Simulation summary

| crystal | space group | system | method | remark | result |
|---|---|---|---|---|---|
| A-type lanthanum(III) oxide | - | Cd_{La} | r2SCAN | - | nearest-neighbor Cd-O distance (charge state +1) 2.15 Å; magnitude of the Cd displacement from its lattice site for defect charge +1 0.47 Å; nearest-neighbor Cd-O distance (charge state -1) 2.20 Å; magnitude of the Cd displacement from its lattice site for defect charge -1 0.31 Å; nearest-neighbor Cd-O distance (charge state -3) 2.62 Å; magnitude of the Cd displacement from its lattice site for defect charge -3 0.29 Å |
| Si2ON2 | Cmc21 | Cd on Si's site | r2SCAN | this charge state isn't settled | nearest-neighbor Cd-O distance (charge state -2) 2.06 Å; magnitude of the Cd displacement from its lattice site for defect charge -2 0.30 Å; nearest-neighbor Cd-N distance (charge state -4) 2.19 Å; magnitude of the Cd displacement from its lattice site for defect charge -4 0.83 Å |
| MgO | Fm-3m | Cd on Mg's site | DD-RSH-CAM | this charge state isn't settled | nearest-neighbor Cd-O distance (charge state +2) 2.13 Å; magnitude of the Cd displacement from its lattice site for defect charge +2 0.00 Å; nearest-neighbor Cd-O distance (charge state 0) 2.22 Å; magnitude of the Cd displacement from its lattice site for defect charge 0 0.00 Å; nearest-neighbor Cd-O distance (charge state -1) 2.29 Å; magnitude of the Cd displacement from its lattice site for defect charge -1 0.00 Å |